Calculated properties

optB88-vdW run on Al2GaAs3 (space group R3, No. 146) finished: electron effective mass = 0.08 m_e
DFT (PBEsol) run on B6As5N (space group P31m, No. 157) finished: electron effective mass = 0.33 m_e
MS1 run on Cu2HOCl (space group P4mm, No. 99) finished: electron effective mass = 0.48 m_e
DFT (r2SCAN) run on NaLa2TaS4O2 (space group P1, No. 1) (remark: doubtful) finished: electron effective mass = 1.02 m_e
BEEF-vdW run on Sn2NiF6 (space group P-3) finished: electron effective mass = 2.97 m_e
DFT (r2SCAN) run on RbMgAuSe2 (space group Cmme, No. 67) finished: electron effective mass = 0.35 m_e
DFT (LDA) run on GeBi2Te4 (space group R3m) (remark: doubtful: the gap is so narrow that the bands may be inverted) finished: electron effective mass = 0.16 m_e
DFT (PBEsol) run on magnesium gallium selenide (space group I-42m, No. 121) finished: electron effective mass = 0.13 m_e
hybrid DFT (HSE06) run on Al2GeS (space group I-42d) finished: electron effective mass = 0.32 m_e
r2SCAN+SOC run on LuInC3N6 (space group R3, No. 146) finished: electron effective mass = 0.71 m_e
PBEsol+U run on HfNb2WO10 (space group P4mm, No. 99) finished: electron effective mass = 0.84 m_e
TM run on ordered AlP0.25As0.25Sb0.5 (space group Amm2, No. 38) finished: electron effective mass = 0.22 m_e
DFT (LDA) run on ordered Ge0.75Si0.25 (space group P-4m2, No. 115), P = 6 GPa (remark: doubtful) finished: electron effective mass = 0.38 m_e
vdW-DF-cx run on ordered FrLiHgTe1.5Se0.5 (space group C2, No. 5) finished: electron effective mass = 0.10 m_e
DFT (PBEsol) run on Rb3CdH5 (space group I4/mcm, No. 140) finished: electron effective mass = 0.54 m_e
hybrid DFT (HSE06) run on K2CdCl2Br2 (space group I4/mmm, No. 139) finished: electron effective mass = 0.44 m_e